DFT results

pyrite iron disulfide (space group Pa3̄) / DFT-PBEsol / computed E_gap 0.29 eV